crystal  system  functional  remark  result
gaseous AlH2(NiPr2)  name: (diisopropylamido)dihydridoaluminium  G0W0@ωB97X-D3(BJ)//ωB97X-D3(BJ)  not checked against measurements  binding energy of occupied level 14 counted down from the HOMO, degenerate levels counted once 18.3 eV; binding energy of occupied level 15 counted down from the HOMO, degenerate levels counted once 19.8 eV; binding energy of occupied level 16 counted down from the HOMO, degenerate levels counted once 22.3 eV; binding energy of occupied level 17 counted down from the HOMO, degenerate levels counted once 23.1 eV; binding energy of occupied level 18 counted down from the HOMO, degenerate levels counted once 24.9 eV; binding energy of occupied level 19 counted down from the HOMO, degenerate levels counted once 27.4 eV
bond scission of adsorbed CH2CHCHC that gives CHCHCHC* and H* on platinum (111)  -  r2SCAN+rVV10//rev-vdW-DF2  not checked against measurements  reaction energy with each species adsorbed separately 0.23 eV